Within r²SCAN, CN₃Zr₄ in #166 is found to have a particle elongation (Gibbs–Wulff construction) of 1, a Wulff shape flatness of 1, a proportion of the equilibrium particle surface occupied by the dominant facet type of 95.6 %, a ⟨γ⟩_Wulff of 1.63 J/m^2, a formation energy ΔEf for a 5 nm crystallite of -1.545 eV/atom and a degree of sphericity of the equilibrium crystal habit of 0.81.
Within r²SCAN, Ba₂CrMoO₆ in #225 is found to have a particle elongation (Gibbs–Wulff construction) of 1, a Wulff shape flatness of 1, a ⟨γ⟩_Wulff of 1.239 J/m^2, a formation energy ΔEf for a 5 nm crystallite of -2.615 eV/atom and a degree of sphericity of the equilibrium crystal habit of 0.98.
As₂Cd in #98 was studied in r2SCAN+rVV10, where its particle elongation (Gibbs–Wulff construction) equals 1.15, its Wulff shape flatness equals 1, its ⟨γ⟩_Wulff equals 0.674 J/m^2, its formation energy ΔEf for a 5 nm crystallite equals 0.000 eV/atom and its degree of sphericity of the equilibrium crystal habit equals 0.95.
Within r²SCAN, post-perovskite CaIrO₃ is found to have a particle elongation (Gibbs–Wulff construction) of 1.12, a Wulff shape flatness of 1.099, a ⟨γ⟩_Wulff of 1.38 J/m^2 and a formation energy ΔEf for a 5 nm crystallite of -1.767 eV/atom.
Within r²SCAN, Ga₄Mn₃Ni₉ in #123 is found to have a particle elongation (Gibbs–Wulff construction) of 1, a Wulff shape flatness of 1.03, a ⟨γ⟩_Wulff of 1.813 J/m^2, a formation energy ΔEf for a 5 nm crystallite of -0.181 eV/atom and a degree of sphericity of the equilibrium crystal habit of 0.92.
AlGeSe in R-3m was studied in r2SCAN+rVV10, where its particle elongation (Gibbs–Wulff construction) equals 1, its Wulff shape flatness equals 6.61, its proportion of the equilibrium particle surface occupied by the dominant facet type equals 79 %, its ⟨γ⟩_Wulff equals 0.28 J/m^2, its formation energy ΔEf for a 5 nm crystallite equals -0.482 eV/atom and its degree of sphericity of the equilibrium crystal habit equals 0.54.
Within r²SCAN, GaMnV₆ in #200 is found to have a particle elongation (Gibbs–Wulff construction) of 1, a Wulff shape flatness of 1, a proportion of the equilibrium particle surface occupied by the dominant facet type of 44 %, a ⟨γ⟩_Wulff of 2.57 J/m^2, a formation energy ΔEf for a 5 nm crystallite of 0.089 eV/atom and a degree of sphericity of the equilibrium crystal habit of 0.97.
Within r²SCAN, C11b PdZr₂ is found to have a particle elongation (Gibbs–Wulff construction) of 1, a Wulff shape flatness of 1.15, a ⟨γ⟩_Wulff of 1.705 J/m^2, a formation energy ΔEf for a 5 nm crystallite of -0.219 eV/atom and a degree of sphericity of the equilibrium crystal habit of 0.94.